DFT results

diamond cubic Si (space group Fd-3m), Ge on Si's site next to interstitial H, charge 0, spin 1/2, about C3v symmetry / DD-PBE0 on HSE06 geometries (remark: this charge is never the stable one; probably depends on the cell's size) / total spin population on the Ge atoms: 0.14 electrons / total spin population on the H atoms: 0.06 electrons / total spin population on the Si atoms: 0.81 electrons
alpha-quartz germanium dioxide (space group P3121), H at an interstitial site, q = 0, S = 1/2, approximately C1 symmetry / DFT-HSE06 (remark: this charge is never the stable one) / total spin population on the Ge atoms: 0.51 electrons / total spin population on the H atoms: 0.02 electrons / total spin population on the O atoms: 0.47 electrons
zinc-blende SiGe (space group F-43m), vacancy of Ge next to a vacancy of Si, an ordered alloy, charge -2, spin 1, about Cs symmetry / PBEsol on HSE06 geometries (remark: not a gapped ground state in this method) / total spin population on the Ge atoms: 1.13 electrons / total spin population on the Si atoms: 0.87 electrons
β-silicon nitride, complex of Ge incorporated on the Si sublattice and O incorporated on the N sublattice, 0 charge state, spin-1/2, at the N site with 3 Si neighbors at an average distance of 1.73 Å, near-Cs symmetry / DFT-HSE06 (remark: this charge is never the stable one) / total spin population on the Ge atoms: 0.53 electrons / total spin population on the N atoms: 0.44 electrons / total spin population on the O atoms: 0.00 electrons / total spin population on the Si atoms: 0.03 electrons